Computed values

r²SCAN+U gives AgCu3Ni4O12 (Im-3) a computed full band gap of the gapped spin channel of 1.03 eV. HSE06 gives CuNi2F6 (P4_2/mnm) a computed Eg of 3.97 eV. r²SCAN+rVV10 shifted to the HSE06 gap predicts that KEuBr3 (Cmcm) has a n∞ of 1.72, an ε∞ of 2.95, an index of refraction n for 589 nm light of 1.75, an optical anisotropy Δn in the long-wavelength limit of 0.035, a double refraction for 589 nm light of 0.050 and a V-number of 24. r²SCAN gives LaMgCuGa (F-43m) an Im ε_inter at ħω = 3 eV of 16 and an Im ε_inter at ħω = 5 eV of 7.6. r²SCAN+rVV10 gives Pb6LaO7Cl (C2/m) an average Bader volume of Pb of 26.2 Å³, an average Bader volume of La of 18.2 Å³, an average Bader volume of O of 14.5 Å³ and an average Bader volume of Cl of 30.2 Å³. r²SCAN gives RhPd3Pt4 (I4/mmm) a ⟨μ_spin(Rh)⟩ including induced moments of 0.85 μ_B and a ⟨μ_spin(Pt)⟩ including induced moments of 0.29 μ_B. r²SCAN predicts that ScRh2Ir (Cmmm) has an average Bader charge of Sc of 1.53 e, an average Bader charge of Rh of -0.52 e and an average Bader charge of Ir of -0.49 e. r²SCAN predicts that ScRe2O6 (P2_1/c) has an elastic modulus c44 of 224 GPa, an elastic modulus c55 of 118 GPa, an elastic modulus c66 of 163 GPa, an elastic modulus c15 of 46.4 GPa, an elastic modulus c25 of -36.2 GPa and an elastic modulus c35 of 25.9 GPa. r²SCAN+rVV10 predicts that Cs4BeBi2 (R-3m) has a size of the Bi NMR quadrupolar coupling CQ of 68.0 MHz and a highest Bi NQR frequency of 11.3 MHz. r²SCAN + spin-orbit coupling predicts that RbTl2TaSe4 (I-42m) has a valence-band spin splitting of 25 meV, a k-linear spin-splitting coefficient of the valence band of 0.53 eV Å and a conduction-electron spin splitting of 320 meV. r²SCAN+U gives Ag2Ni2RhO6 (C2/m) a fractional change in magnetic moment per fractional change in volume of 1.92 and a B of 103 GPa. r²SCAN+rVV10 predicts that Na3BiO(OH)4·2H2O (P-1) has a computed Eg^dir of 4.65 eV and a computed energy gap including spin-orbit interaction of 4.24 eV. r²SCAN+rVV10 gives Rb6HBr3Cl2 (C2/m) a volume per atom of 36.3 A^3/atom. r²SCAN gives NpAu2Si2 (I4/mmm) a Np 6d electron count per atom (filled states) of 2.5, a mean energy of the filled neptunium 6d states measured from the Fermi level of -3.40 eV, a Np 5f electron count per atom (filled states) of 4.2, a mean energy of the filled neptunium 5f states measured from the Fermi level of -1.02 eV, an Au 5d electron count per atom (filled states) of 9.6 and a mean energy of the filled gold 5d states measured from the Fermi level of -5.70 eV. r²SCAN gives Hf3SnC2 MAX phase a real part of the dielectric function at 633 nm of -0.03 and an imaginary part of the dielectric function at 633 nm of 20. r²SCAN predicts that SrY2Ga2 (P4/mbm) has a volume per atom of 27.2 A^3/atom. r²SCAN predicts that NiIrSi2 (Pmc2_1) has a bulk modulus B of 202 GPa. r²SCAN predicts that CaAg3Au2 (C2/m) has an average Bader charge of Ca of 1.45 e, an average Bader charge of Ag of 0.00 e and an average Bader charge of Au of -0.72 e. r²SCAN gives Sc3Pt4Zn (P4/mmm) an enthalpy of formation of -1.16 eV per atom. r²SCAN+rVV10 gives Ba2RhSbN (P4/mmm) a mean imaginary dielectric constant ε₂ due to interband transitions at wavelengths of 800 to 2500 nm of 11. r²SCAN+rVV10 gives Ca2PdSb2 (C2/m) a ρλ figure of merit along the worst transport axis of 56.1 ×10⁻¹⁶ Ω m². r²SCAN predicts that LaCuP2 (P4/nmm) has a La 5d electron count per atom (filled states) of 2.2, a La 4f electron count per atom (filled states) of 0.2, a mean energy of the filled lanthanum 4f states measured from the Fermi level of -1.85 eV, a Cu 3d electron count per atom (filled states) of 9.7, a mean energy of the filled copper 3d states measured from the Fermi level of -3.13 eV and a P 3p electron count per atom (filled states) of 3.7. r²SCAN gives RaVN2 (Cmce) a Vzz at the Ra nucleus of -27.7 ×10²¹ V/m², an EFG asymmetry parameter η at the Ra site of 0.44, a Vzz at the V nucleus of -5.48 ×10²¹ V/m², an EFG asymmetry parameter η at the V site of 0.93, a size of the V NMR quadrupolar coupling CQ of 6.89 MHz and a highest V NQR frequency of 1.34 MHz. r²SCAN+rVV10 gives Hg3OCl2 (P-1) an enthalpy of formation of -0.58 eV per atom.